C<sub>20</sub>H<sub>32</sub>Cl<sub>2</sub>MnN<sub>4</sub>O<sub>12</sub> in No. 2 | r²SCAN+rVV10 | mean Bader charge (N) -0.72 e | mean Bader charge (H) 0.38 e | mean Bader charge (Mn) 1.60 e | mean Bader charge (C) 0.17 e | mean Bader charge (O) -1.07 e | mean Bader charge (Cl) -0.76 e
Gd4Ni6Al23 in C2/m | r²SCAN | mean Bader charge (Gd) 1.27 e | mean Bader charge (Ni) -3.77 e | mean Bader charge (Al) 0.76 e
triclinic strontium cobalt tungstate in P-1 | r²SCAN+U | mean Bader charge (Sr) 1.64 e | mean Bader charge (Co) 1.45 e | mean Bader charge (W) 3.16 e | mean Bader charge (O) -1.32 e
LiAcSiO4 in Pnma | r²SCAN | mean Bader charge (Li) 0.90 e | mean Bader charge (Ac) 2.37 e | mean Bader charge (Si) 3.29 e | mean Bader charge (O) -1.64 e